Task: estimate the TASK on r²SCAN geometries result for P-doped 4H-SiC (P6₃mc, 1.56% of C sites substituted, 7.6×10²⁰ cm⁻³) (neutral dopants periodically arranged on hexagonal sites (4 Si neighbors, symmetry 3m), undoped lattice constants from r2SCAN, SOC omitted) (remark: not checked against measurements; another form is close in energy, and other methods may prefer it).
Answer: shift with doping of the lowest-lying state of the split conduction band minimum (CBM) -0.244 eV, spectral weight of the lowest level of the split conduction band edge 30 %, ΔE of the second-lowest split CBM level (doped minus undoped) -0.038 eV and Bloch spectral weight of the next-to-lowest level of the split CB edge 66 %

Task: estimate the TASK on r²SCAN geometries result for 4H-SiC (P63mc) with Sb on 6.25% of the Si sites (3.0×10²¹ cm⁻³) (periodic array of neutral dopants, site beside 4 C (quasi-cubic), at the undoped r2SCAN lattice, site symmetry 3m, no spin-orbit coupling) (remark: not checked against measurements; another form is close in energy, and other methods may prefer it).
Answer: shift with doping of the lowest-lying state of the split conduction band minimum (CBM) -0.309 eV, spectral weight of the lowest level of the split conduction band edge 84 %, ΔE of the second-lowest split CBM level (doped minus undoped) 0.039 eV and Bloch spectral weight of the next-to-lowest level of the split CB edge 7 %

Q: What does HSE06 on r²SCAN geometries give for β-Ga2O3:Sb (C2/m) with [Sb] = 1.6×10²¹ cm⁻³ (4.17% of the Ga sites) (neutral dopants periodically arranged on Cs sites with 6-fold oxygen coordination, undoped lattice constants from r2SCAN, SOC omitted) (remark: not checked against measurements; another form is close in energy, and other methods may prefer it; the conduction band edge is ill-defined)?
A: The shift with doping of the lowest-lying state of the split conduction band minimum (CBM) is -1.761 eV, the spectral weight of the lowest level of the split conduction band edge is 35 %, the ΔE of the second-lowest split CBM level (doped minus undoped) is 0.531 eV and the Bloch spectral weight of the next-to-lowest level of the split CB edge is 64 %.

Task: estimate the HSE06 on r²SCAN geometries result for 4H-SiC (space group P6₃mc) in which Te replaces 2.08% of the Si atoms (1.0×10²¹ cm⁻³) (neutral dopants periodically arranged on hexagonal sites (4 C neighbors, symmetry 3m), undoped lattice constants from r2SCAN, SOC omitted) (remark: not checked against measurements; another form is close in energy, and other methods may prefer it; the conduction band edge is ill-defined).
Answer: shift with doping of the lowest-lying state of the split conduction band minimum (CBM) -1.413 eV, spectral weight of the lowest level of the split conduction band edge 10 %, ΔE of the second-lowest split CBM level (doped minus undoped) -0.053 eV, Bloch spectral weight of the next-to-lowest level of the split CB edge 64 %, doping-induced shift of the third-lowest sublevel of the split conduction band edge 0.030 eV and spectral weight of the third-lowest level into which the conduction band edge splits 18 %

Task: estimate the r²SCAN result for F-43m GaAs containing 3.4×10²⁰ cm⁻³ of O_As defects (1.56% of As sites) (without spin-orbit coupling, periodic arrangement of neutral dopant atoms, undoped bulk r2SCAN cell dimensions) (remark: not checked against measurements; the conduction band edge is ill-defined).
Answer: shift with doping of the lowest-lying state of the split conduction band minimum (CBM) -0.798 eV, spectral weight of the lowest level of the split conduction band edge 29 %, ΔE of the second-lowest split CBM level (doped minus undoped) 0.173 eV and Bloch spectral weight of the next-to-lowest level of the split CB edge 63 %

Task: estimate the r²SCAN result for 3C-SiC (F-43m) with N on 3.7% of the Si sites (1.8×10²¹ cm⁻³) (periodic array of neutral dopants, at the undoped r2SCAN lattice, site symmetry 3m, no spin-orbit coupling) (remark: not checked against measurements).
Answer: shift ΔE of the lowest CBM-derived majority-spin level upon doping -0.619 eV, spectral weight of the lowest sublevel of the split conduction band edge (majority spin) 14 %, shift of the second-lowest majority-spin component of the split CBM relative to the undoped CBM 0.205 eV and spectral weight of the second-lowest level into which the conduction band edge splits (majority spin) 81 %

Task: estimate the TASK on r²SCAN geometries result for 4H-SiC (space group P6₃mc) in which Sb replaces 2.08% of the C atoms (1.0×10²¹ cm⁻³) (neutral dopants periodically arranged on hexagonal sites (4 Si neighbors, symmetry 3m), undoped lattice constants from r2SCAN, SOC omitted) (remark: not checked against measurements; another form is close in energy, and other methods may prefer it).
Answer: shift with doping of the lowest-lying state of the split conduction band minimum (CBM) -0.566 eV, spectral weight of the lowest level of the split conduction band edge 24 %, ΔE of the second-lowest split CBM level (doped minus undoped) -0.069 eV, Bloch spectral weight of the next-to-lowest level of the split CB edge 8 %, doping-induced shift of the third-lowest sublevel of the split conduction band edge 0.015 eV and spectral weight of the third-lowest level into which the conduction band edge splits 65 %

Task: estimate the TASK on r²SCAN+rVV10 geometries result for Re-substituted 2H-MoSe2 (P63/mmc, 2% of Mo replaced, N_Re = 3.2×10²⁰ cm⁻³) (layered crystal in bulk form, neutral dopant superlattice, r2SCAN+rVV10 cell parameters of the undoped host, SOC excluded) (remark: not checked against measurements; its carriers are neither clearly free nor bound; the conduction band edge is ill-defined).
Answer: shift ΔE of the lowest CBM-derived majority-spin level upon doping -0.081 eV, spectral weight of the lowest sublevel of the split conduction band edge (majority spin) 20 %, shift of the second-lowest majority-spin component of the split CBM relative to the undoped CBM -0.021 eV and spectral weight of the second-lowest level into which the conduction band edge splits (majority spin) 76 %

Task: estimate the HSE06 on r²SCAN geometries result for bulk Ge (Fd-3m) containing C_Ge defects at a site fraction of 1.56% (6.8×10²⁰ cm⁻³) (neutral dopants on a regular lattice, r2SCAN cell of the dopant-free crystal, SOC off, L valley used for the CBM) (remark: not checked against measurements).
Answer: shift with doping of the lowest-lying state of the split conduction band minimum (CBM) -0.557 eV, spectral weight of the lowest level of the split conduction band edge 11 %, ΔE of the second-lowest split CBM level (doped minus undoped) -0.034 eV, Bloch spectral weight of the next-to-lowest level of the split CB edge 71 %, doping-induced shift of the third-lowest sublevel of the split conduction band edge 0.024 eV and spectral weight of the third-lowest level into which the conduction band edge splits 12 %

Q: What does LAK on r²SCAN geometries give for 4H-SiC (P63mc) with Ga on 2.08% of the Si sites (1.0×10²¹ cm⁻³) (periodic array of neutral dopants, site beside 4 C (hexagonal), at the undoped r2SCAN lattice, site symmetry 3m, no spin-orbit coupling) (remark: not checked against measurements; another form is close in energy, and other methods may prefer it)?
A: The shift with doping of the lowest-lying state of the split conduction band minimum (CBM) is 0.055 eV, the spectral weight of the lowest level of the split conduction band edge is 88 %, the ΔE of the second-lowest split CBM level (doped minus undoped) is 0.249 eV and the Bloch spectral weight of the next-to-lowest level of the split CB edge is 11 %.

Q: What does LAK on r²SCAN geometries give for 4H-SiC (space group P6₃mc) in which As replaces 2.08% of the C atoms (1.0×10²¹ cm⁻³) (neutral dopants periodically arranged on hexagonal sites (4 Si neighbors, symmetry 3m), undoped lattice constants from r2SCAN, SOC omitted) (remark: not checked against measurements; another form is close in energy, and other methods may prefer it)?
A: The shift with doping of the lowest-lying state of the split conduction band minimum (CBM) is -0.416 eV, the spectral weight of the lowest level of the split conduction band edge is 25 %, the ΔE of the second-lowest split CBM level (doped minus undoped) is -0.091 eV, the Bloch spectral weight of the next-to-lowest level of the split CB edge is 8 %, the doping-induced shift of the third-lowest sublevel of the split conduction band edge is -0.012 eV and the spectral weight of the third-lowest level into which the conduction band edge splits is 65 %.

Task: estimate the TASK on r²SCAN geometries result for Si3Ge (P-4m2) with N on 6.25% of the Ge sites (7.5×10²⁰ cm⁻³) (ordered alloy, periodic array of neutral dopants, at the undoped r2SCAN lattice, site symmetry m, no spin-orbit coupling) (remark: not checked against measurements; another form is close in energy, and other methods may prefer it).
Answer: shift due to doping of the lowest-lying minority-spin state of the split conduction band minimum (CBM) -0.097 eV, spectral weight carried by the lowest level split from the bottom of the conduction band, for minority spin 73 %, change in energy with doping of the next-to-lowest level split from the bottom of the conduction band, for minority spin 0.264 eV and host CBM character of the second-lowest CBM-derived minority-spin level 15 %

Task: estimate the TASK on r²SCAN+rVV10 geometries result for 2H-MoSe2 (P63/mmc) with P on 6.25% of the Se sites (2.0×10²¹ cm⁻³) (bulk layered crystal, periodic array of neutral dopants, at the undoped r2SCAN+rVV10 lattice, no spin-orbit coupling) (remark: not checked against measurements; its carriers are neither clearly free nor bound).
Answer: shift with doping of the lowest-lying state of the split conduction band minimum (CBM) 0.045 eV, spectral weight of the lowest level of the split conduction band edge 74 %, ΔE of the second-lowest split CBM level (doped minus undoped) 0.102 eV and Bloch spectral weight of the next-to-lowest level of the split CB edge 14 %

Q: What does LAK on r²SCAN geometries give for 4H-SiC (space group P6₃mc) in which Ge replaces 6.25% of the C atoms (3.0×10²¹ cm⁻³) (neutral dopants periodically arranged on hexagonal sites (4 Si neighbors, symmetry 3m), undoped lattice constants from r2SCAN, SOC omitted) (remark: not checked against measurements; another form is close in energy, and other methods may prefer it; the conduction band edge is ill-defined)?
A: The shift with doping of the lowest-lying state of the split conduction band minimum (CBM) is -0.610 eV, the spectral weight of the lowest level of the split conduction band edge is 21 %, the ΔE of the second-lowest split CBM level (doped minus undoped) is -0.182 eV, the Bloch spectral weight of the next-to-lowest level of the split CB edge is 9 %, the doping-induced shift of the third-lowest sublevel of the split conduction band edge is 0.127 eV and the spectral weight of the third-lowest level into which the conduction band edge splits is 62 %.

Task: estimate the HSE06 on r²SCAN geometries result for 4H-SiC (space group P6₃mc) in which Ga replaces 6.25% of the Si atoms (3.0×10²¹ cm⁻³) (neutral dopants periodically arranged on hexagonal sites (4 C neighbors, symmetry 3m), undoped lattice constants from r2SCAN, SOC omitted) (remark: not checked against measurements; another form is close in energy, and other methods may prefer it; its carriers are neither clearly free nor bound).
Answer: shift due to doping of the lowest-lying minority-spin state of the split conduction band minimum (CBM) 0.051 eV, spectral weight carried by the lowest level split from the bottom of the conduction band, for minority spin 25 %, change in energy with doping of the next-to-lowest level split from the bottom of the conduction band, for minority spin 0.135 eV, host CBM character of the second-lowest CBM-derived minority-spin level 40 %, shift on doping of the third-lowest level into which the conduction band edge splits (minority spin) 0.358 eV and spectral weight of the third-lowest level into which the conduction band edge splits (minority spin) 24 %

Q: What does HSE06 on r²SCAN geometries give for Sb-doped 3C-SiC (F-43m) with 3.12% of the C sites substituted (1.5×10²¹ cm⁻³) (without spin-orbit coupling, periodic arrangement of neutral dopant atoms, undoped bulk r2SCAN cell dimensions) (remark: not checked against measurements)?
A: The shift with doping of the lowest-lying state of the split conduction band minimum (CBM) is -0.601 eV, the spectral weight of the lowest level of the split conduction band edge is 31 %, the ΔE of the second-lowest split CBM level (doped minus undoped) is 0.058 eV and the Bloch spectral weight of the next-to-lowest level of the split CB edge is 66 %.